First-principles data

SevenNet-l3i5 (machine-learned potential) predicts that BaInZn2Ge (Imm2) has an enthalpy of formation of -0.3 eV atom⁻¹.
HSE06 hybrid DFT predicts that Na (sodium) (#229) (-2.25% biaxial strain parallel to (111)) has a computed bandgap of 0.0 eV. As measured, unstrained Na (bcc, Im-3m) has a band gap of 0 eV (a metal, no gap).
r2SCAN meta-GGA predicts that LuScAsTe (#160) has an intrinsic resistivity at 300 K of 45 μΩ-cm.
DFT-LDA predicts that Ta2MoLi (#123) has an enthalpy of formation of 0.2 eV atom⁻¹.
GFN1-xTB (tight binding) predicts that Al4As2PSb (#82) (in the unit cell of Ga4As2PSb) (remark: without LO-TO splitting) has a highest-frequency Γ mode without LO–TO splitting of 323 cm^-1.
PET-OMat-S (machine-learned potential) gives CsRb2MgI5 (Immm) an average volume per atom of 49 A^3/atom.
DFT (PBEsol) predicts that MnAl2Pd9 (P-3m1) has an electronic density of states near the Fermi level (within about 0.4 eV) of 0.788 states/eV per atom, a spin polarisation near the Fermi level of 8.17 %, a G_VRH of 60.52 GPa, a polycrystalline Young's modulus (Hill) of 163.9 GPa, a highest zone-center phonon frequency of the computed cell of 248.5 cm^-1 and a maximum local spin moment of 3.821 μ_B.
rMS-RPBEl gives SnGe3 (#160) a computed bandgap of 0.0 eV.
HSE06 hybrid DFT predicts that YHfAg4 (#65) (remark: doubtful: it includes the strain energy of another functional's geometry) has an enthalpy of formation of -0.1 eV atom⁻¹.
SevenNet-l3i5 (machine-learned potential) predicts that La2InGa3Al4 (#38) (-0.8% uniaxial deformation along [001]) has a minimum optical phonon frequency ω_min at the Γ point (imaginary modes negative) of 35.70 cm^-1.
rVV10 predicts that CuSiO3 (copper metasilicate) (#51) (remark: not the ground state) has an enthalpy of formation of -1.9 eV atom⁻¹.
GFN1-xTB (tight binding) gives TiSi3C4 (Pmm2) an average volume per atom of 11 A^3/atom.
r2SCAN meta-GGA predicts that CuNbO3 (C2/m) has a minimum optical phonon frequency ω_min at the Γ point (imaginary modes negative) of 37.16 cm^-1.
r2SCAN meta-GGA gives MoTi2Al (#225) an enthalpy of formation of -0.4 eV atom⁻¹.
HSE06 hybrid DFT predicts that Al3InS2Se4 (#1) (remark: doubtful: it includes the strain energy of another functional's geometry) has a mixing enthalpy with respect to Cc Al2SSe2 and Cc In2SSe2 of 1.543 meV atom⁻¹.
r2SCAN meta-GGA gives Ca2BiSbO6 (#148) an electron effective mass of 0.60 m_0.
r2SCAN meta-GGA predicts that In7AlP8 (R3m) (remark: without LO-TO splitting) has a highest-frequency Γ mode without LO–TO splitting of 442 cm^-1.
r2SCAN meta-GGA gives LaTeF (P4/nmm) a hole effective mass (harmonic mean over directions) of 0.422 m_0 and a relative total energy (P63/mmc phase taken as zero) of 40.24 meV atom⁻¹.
HSE06 hybrid DFT gives HfNb2O7 (Pa-3) (on the lattice of HfV2O7) a computed bandgap of 5.5 eV.
HSE06 hybrid DFT predicts that FePt2Pd (#123) (remark: not the ground state) has an electronic density of states near the Fermi level (within about 0.2 eV) of 0.495 states/eV per atom, a spin polarisation near the Fermi level of -40.15 %, a G_VRH of 56.15 GPa, a polycrystalline Young's modulus (Hill) of 154.9 GPa, a C11 of 276.4 GPa and a C12 of 196.5 GPa.
PET-MAD-S 1.6 (machine-learned potential) gives WNb2Al9 (#69) a minimum optical phonon frequency ω_min at the Γ point (imaginary modes negative) of 96.56 cm^-1.
r2SCAN meta-GGA predicts that ScTiFe4 (F-43m) (remark: doubtful) has an electronic density of states near the Fermi level (within about 0.2 eV) of 0.388 states/eV per atom, a spin polarisation near the Fermi level of -15.57 % and a maximum local spin moment of 2.539 μ_B.
DFT (PBEsol) predicts that Nb2Pt (P4/nmm) has an enthalpy of formation of -0.4 eV atom⁻¹.
DFT (PBEsol) gives Ag3ZnIn2 (#123) (in the unit cell of Mg3ZnIn2) an electronic density of states near the Fermi level (within about 0.2 eV) of 0.342 states/eV per atom, an isotropically averaged Drude plasma energy of 7.905 eV, an unscreened plasma energy in the basal plane of 8.055 eV, a Drude ħω_p (c-axis component) of 7.596 eV, a direction-averaged ρλ of 9.697 10⁻¹⁶ Ω m² and a (ρλ)_ab of 9.277 10⁻¹⁶ Ω m².